DFT results

Within r2SCAN ΔSCF on r2SCAN+rVV10 geometries, an S atom (in SH; bonded to H, and to Si and Co of the surface) of reacted H2S (split into SH (on Co and Si) and H (on Co)) on bare CoSi₂(111) slab whose topmost trilayer is Si–Co–Si (coverage = 0.91/nm2) (remark: its lab check passed, but had no case like this; other products may be lower) is found to have a binding energy of the S 2p3/2 photoemission line (zero at the Fermi level, calibrated using one measured line) of 162.55 eV.